We ran DFT (r2SCAN) on YAlO3 [R-3c] and found that its density is 5.39 g/cm³ and its cohesive energy is 6.86 eV/atom. Experiment gives YAlO3 (orthorhombic, Pnma) a density of 5.35 g/cm³ (single crystal, undoped). We ran DFT (r2SCAN) on Cu4V5 [I4/mmm, #139] and found that its density is 7.37 g/cm³, its cohesive energy is 4.31 eV/atom and its states at Fermi level is 0.631 per eV per atom. We ran r2SCAN+rVV10 on AuF31Ge16 [Pm, #6] and found that its density is 4.30 g/cm³, its energy above competing phases is 60 meV/atom and its cohesive energy is 4.10 eV/atom. We ran DFT (r2SCAN) on CaFeO5Si [C2/c, #15] and found that its density is 3.84 g/cm³, its energy above competing phases is 22 meV/atom and its cohesive energy is 5.76 eV/atom.